* Ti₂AgAl₃ in Amm2, neutral Ag antisite on the Al site (site 2 of 3), 36-atom cell, chemical potentials of the pure elements: DFT (PBEsol) defect formation energy 0.65 eV
* BaOsCoO₆ in P312, neutral Ba interstitial, 27-atom cell, chemical potentials of the pure elements: r2SCAN meta-GGA (remark: doubtful) defect formation energy -2.31 eV
* Y₂ScN₃ in Cmc2₁, neutral Cu interstitial, 36-atom cell, chemical potentials of the pure elements: AM05 (remark: doubtful: it includes the strain energy of another functional's geometry) defect formation energy 2.52 eV
* ZnGa8Al2 in P4/mmm, neutral Al vacancy, 33-atom cell, from the pure elements: DFT (PBEsol) (remark: doubtful) defect formation energy 0.17 eV
* Sc5Al3N8 in P4mm, neutral Sc vacancy (site 1 of 4), 32-atom cell, from the pure elements: DFT (PBEsol) (remark: doubtful) defect formation energy 9.30 eV
* ZrGe5N8 in I-4, neutral N vacancy (next to 3 Ge), 28-atom cell, from the pure elements: r2SCAN meta-GGA defect formation energy 2.62 eV
* MgScPd4Sn2 in R-3m, neutral Mg-on-Sc antisite, 32-atom cell, from the pure elements: SevenNet-l3i5 (machine-learned potential) defect formation energy 0.83 eV
* ZrCoC in P-62m, neutral Co vacancy, 27-atom cell, from the pure elements: PET-OMat-S (machine-learned potential) defect formation energy 0.26 eV
* Au₅AgGa₂ in I4/mcm, neutral vacant Ga site, 32-atom cell, chemical potentials of the pure elements: r2SCAN meta-GGA defect formation energy -0.01 eV
* CaLaBi6 in P4/mmm, neutral Bi vacancy (next to 8 Bi, 2 Ca and 2 La), 32-atom cell, from the pure elements: DFT (PBEsol) (remark: doubtful) defect formation energy 0.63 eV
* TiAlTa₂C₄ in P2/m, neutral Ti antisite on the Al site, 32-atom cell, chemical potentials of the pure elements: r2SCAN-L (remark: doubtful: it includes the strain energy of another functional's geometry) defect formation energy -2.66 eV
* CsAgBr₂Cl in I4/mmm, neutral Br antisite on the Ag site (4-fold site), 30-atom cell, chemical potentials of the pure elements: DFT-LDA (remark: doubtful: it includes the strain energy of another functional's geometry) defect formation energy 0.17 eV